Calculated properties

A neutral Sc vacancy (site 3 of 5) in Sc12ZrAl3 (P4/mmm) (32-atom cell) was studied in DFT (r2SCAN), where its density of states within about 0.4 eV of the Fermi level equals 1.256 states/eV per atom.